1. Ir₃WO₈ (space group Immm): OFR2 (remark: doubtful: it includes the strain energy of another functional's geometry) energy relative to the composition-weighted average of IrO₂ and WO₂ in their P42/mnm forms -18.71 meV per atom
2. IrW₃O₈ (space group Immm): SCAN (remark: doubtful: it includes the strain energy of another functional's geometry) energy relative to the composition-weighted average of IrO₂ and WO₂ in their P42/mnm forms 12.87 meV per atom